formula  space group  theory  calculated density [g/cm³]  energy relative to competing phases [meV/atom]  cohesive energy per atom [eV per atom]
SnSe₃  P2  r²SCAN+rVV10  5.39  20  3.21
Zr₅P₁₀O₂₈F₁₄  C2/m  r²SCAN+rVV10  3.19  6  5.76